Computed values

HSE06 on r2SCAN geometries predicts that an O atom (bonded to 1 In and 2 Ga at 1.90 to 2.14 Å) in amorphous In-Ga-Zn-O (In:Ga:Zn = 1:4:1) (quenched, defect-free, sample ID 2) (remark: such values missed their lab check; a learned potential made the glass) has a quadrupole coupling C_Q of ¹⁷O of 3.59 MHz.
LAK predicts that tetragonal CaZn2Al2 [I4/mmm] (structure optimized with r2SCAN) has a mean Fermi velocity of 9.92 ×10⁵ m/s.
ωB97M-V//r2SCAN+rVV10 gives aniline adsorbed on dried amorphous SiO2, with strained, exposed Si and 1.4 free OH per nm² (1.45 nm² cell) (remark: not checked against measurements; one patch of a glass that a learned potential made; the slab has a lower form) a molecular adsorption energy (negative if bound) of -1.86 eV.
r2SCAN meta-GGA gives an O atom (bonded to 1 In, 1 Ga and 1 Zn; 3.18 Å from the defect) at an O vacancy (charge 0; the missing O was bonded to 2 In and 1 Ga; nearest metals Ga at 1.6 Å, In at 1.8 Å, In at 2.4 Å, Ga at 3.4 Å and In at 3.6 Å) in low-density non-crystalline InGaZnO4 (mass density 4.75 g/cm³) (remark: such values missed their lab check; a learned potential made the glass) a quadrupole coupling C_Q of ¹⁷O of 5.01 MHz and a field-gradient asymmetry η of 0.17.
scalar-relativistic ωB97M-V gives an isolated system of one neutral rhodium atom and one neutral iridium atom (ΔE = E_pair − ΣE_atom, lowest electronic state identified) (remark: not checked against measurements) an interaction energy (0.4 Å apart) of 7804.7 eV, an interaction energy (0.45 Å apart) of 5405.9 eV, an interaction energy (0.5 Å apart) of 3835.1 eV, an interaction energy (0.6 Å apart) of 2082.0 eV, an interaction energy (0.7 Å apart) of 1194.3 eV and an interaction energy (0.8 Å apart) of 694.1 eV.
ωB97M-V/C-PCM//B3LYP-D4 gives H3PO4-assisted hydrolysis of the Si–N bond in the SiCN cluster model Si(CH2SiH3)(OH)2-NHSiH3 in aqueous solution (3 additional explicit water molecules, 1 M etchant, associative mechanism) (remark: this method missed its lab check; in ωB97M-V/SMD it lies below a neighboring minimum, so is no barrier from that side) a Gibbs energy of the second transition state relative to the separated reactants (H transfer, 25 °C) of 28.9 kJ/mol.
r2SCAN + T-matrix and Boltzmann transport gives a silver dopant on a gallium site (AgGa) in wurtzite GaN (charge state -2, free-carrier scattering neglected, defect concentration 1 × 10²⁰ cm⁻³, directionally averaged) (remark: this method missed its lab check on dopants that give free carriers; the defect's scattering is probably a little low) a lattice thermal conductivity at 300 K (with only the defect's force-constant change) of 102 W/(m K).
PBEsol (partly with r2SCAN force constants) + T-matrix and Boltzmann transport predicts that a calcium dopant on an aluminum site (CaAl) in w-AlN (charge state -1, free-carrier scattering neglected, defect concentration 1 × 10²⁰ cm⁻³) (remark: the same calculation in r2SCAN missed its lab check on dopants that give free carriers; the defect's scattering is probably a little low) has a lattice thermal conductivity at 300 K (perpendicular to c) of 151 W/(m K) and a lattice thermal conductivity at 300 K (along c) of 143 W/(m K).